Simulation summary

Within r²SCAN+rVV10, hexagonal ZnTe (space group P6_3mc) (anion: Te) is found to have a reaction energy for hydrolysis to H2Te of 0.52 eV per H₂O.